Calculations on CaHfTiPt2 (I-4m2) with r2SCAN meta-GGA yield a volume of 21.4 Å3/atom.
With r2SCAN+rVV10, we obtain for Sr12Bi4PN3 (Im-3m) an enthalpy of formation of -1.10 eV atom⁻¹.